Simulation summary

Pt monomer at a close-packed step on V(110)
functional: PBEsol
remark: the same calculation in r2SCAN+rVV10 missed its lab check on barriers; the program warned about an electronic state
barrier for descending the step by exchange, from its upper edge: 0.369 eV
Ehrlich-Schwoebel barrier by exchange (descent saddle less terrace saddle): 0.056 eV

substitutional Ti at the W site in a freestanding 2H-WSe2 monolayer under a compressive biaxial strain of 2%
functional: dielectric-dependent range-separated hybrid r²SCAN
remark: such values missed their lab check
transition level above valence band (-1/-2): 1.90 eV
transition level below conduction band (-1/-2): 0.76 eV
transition level relative to the vacuum level (-1/-2): -3.80 eV

Al3Hf (I4/mmm), 0.2 at.% excess Hf, D022 structure
functional: RPBE + transition-state theory with r²SCAN vibrations
remark: the same calculation in r2SCAN missed its lab check on diffusion in compounds; a lower path may exist
Arrhenius activation energy at 300 °C of the net-transport (not tracer) diffusivity of whole formula units (along c): 3.01 eV
log10 of the net-transport (not tracer) diffusivity of whole formula units in cm²/s at 100 °C (along c): -42.8
log10 of the net-transport (not tracer) diffusivity of whole formula units in cm²/s at 300 °C (along c): -28.6
log10 of the net-transport (not tracer) diffusivity of whole formula units in cm²/s at 400 °C (along c): -24.7

adsorbate-free Ag(111) surface, ordered monolayer of the carboxylic acid C12H24O2 (R-COOH → RCOO* + ½ H2, R = undecyl), Γ = 4.63 molecules nm⁻², 1/cell
functional: BEEF-vdW on rev-vdW-DF2 geometries
remark: not checked against measurements
reaction energy per molecule (from the uncoated surface and the gas, negative if favourable): -0.68 eV
work function of the uncoated surface: 4.65 eV

adsorbate-free Cu(100) surface, ordered monolayer of the thiol C6H5F9S (R-SH → RS* + ½ H2, R = 1H,1H,2H,2H-perfluorohexyl), Γ = 2.63 molecules nm⁻², 1/cell
functional: optB88-vdW on rev-vdW-DF2 geometries
remark: not checked against measurements; without the metal adatoms that real thiolates bind
reaction energy per molecule (from the uncoated surface and the gas, negative if favourable): -2.05 eV

gaseous TaFI4
functional: ωB97X-D3(BJ)
dipole moment: 0.38 D

C dangling bond with three Si back-bonds where N replaces the C, near an Al2O3/4H-SiC(0001) interface, distance from interface 2 1.0 Å, within 4H-SiC, (000-1) C-face in contact with Al2O3
functional: HSE06
remark: one site in one model; not checked against measurements
passivation reaction energy (negative if exothermic) exchanging atoms with N2 molecules and graphite (Fermi level at mid-gap of 4H-SiC): -3.07 eV

HfO2 (Pca21, No. 29), yttrium-for-hafnium substitution (YHf), charge 0, spin 1/2, about C1 symmetry, nucleus: O with 2 Hf at 2.02 to 2.13 Å and 1 Y at 2.43 Å, 2.34 Å from the atom with the most spin
functional: HSE06
remark: a lower, rearranged state exists; the defect's images may have set the spin's place; the electron may be partly the host's own
principal ¹⁷O hyperfine value (smallest in size): 16.6 MHz
principal ¹⁷O hyperfine value (middle in size): 17.8 MHz
principal ¹⁷O hyperfine value (largest in size): -160 MHz
core-polarization part of the isotropic ¹⁷O hyperfine coupling: 50.7 MHz

ordered In0.5Al0.5P (P-4m2, No. 115), arsenic-for-aluminum substitution (AsAl)
functional: DD-RSH-CAM
zero phonon line (electron capture at charge +1): 1.21 eV
relaxation energy (electron capture at charge +1): 0.21 eV
mean phonon energy (electron capture at charge +1): 38 meV
lower bound on the Huang Rhys factor (electron capture at charge +1): 5.5
classical barrier to nonradiative capture (electron capture at charge +1): 1.21 eV
emission peak if radiative (electron capture at charge +1): 1.00 eV

non-crystalline In-Zn oxide of metal composition In:Zn = 1:1, O atom (bonded to 2 In and 1 Zn; to 3 In and 1 Zn without the defect; 3.70 Å from the defect) at an O vacancy with one H 3.6 Å away (charge -1; as H on metal; the missing O was bonded to 1 In and 3 Zn; the metals nearest to the vacant site are In at 2.0 Å, Zn at 2.1 Å, In at 2.4 Å, In at 2.6 Å and Zn at 3.1 Å)
functional: LAK on r²SCAN geometries
remark: such values missed their lab check; a learned potential made the glass; it may ionize in a larger cell; metals trap two of the electrons, and in HSE06 such forms are almost never as stable as charge +1; the sign means little, as η is near 1
quadrupole coupling C_Q of ¹⁷O: 4.09 MHz

non-crystalline In-Zn oxide of metal composition In:Zn = 1:3, Zn atom (bonded to 4 O and 1 H; to 5 O without the defect; 2.13 Å from the defect) at interstitial H (charge -1; as H on metal; nearest metals Zn at 1.5 Å, Zn at 1.8 Å, Zn at 2.1 Å, Zn at 2.7 Å and Zn at 3.1 Å)
functional: LAK on r²SCAN geometries
remark: such values missed their lab check; a learned potential made the glass; usually not the lowest form at this charge; the sign means little, as η is near 1
quadrupole coupling C_Q of ⁶⁷Zn: 25.2 MHz

CH3CCHCCH2_ads → CH3CCHCCH_ads + H_ads on aluminum-terminated NiAl(100)
functional: harmonic transition-state theory on optB88-vdW//rev-vdW-DF2
remark: the same calculation in rev-vdW-DF2 missed its lab check on barriers
log10 of the forward rate constant in s⁻¹ (200 °C): 4.0
log10 of the forward rate constant in s⁻¹ (300 °C): 5.7
log10 of the forward rate constant in s⁻¹ (400 °C): 6.9
log10 of the backward rate constant in s⁻¹ (300 °C, per site at unit coverages): 4.4